Calculated properties

Crystal, Symmetry, Method, Result
triclinic Li2Mg2Si4O11, P-1, HSE06 hybrid DFT, calculated min. direct gap 7.00 eV; calculated fundamental gap including spin–orbit effects 6.96 eV
trigonal ScThI6, P-31m, HSE06 hybrid DFT, calculated min. direct gap 1.50 eV; calculated fundamental gap including spin–orbit effects 1.43 eV
monoclinic BaSr3P2Br2, Cm, r²SCAN+rVV10, calculated min. direct gap 1.71 eV
monoclinic BSeF, C2/m, HSE06 hybrid DFT, calculated min. direct gap 3.07 eV; calculated fundamental gap including spin–orbit effects 2.81 eV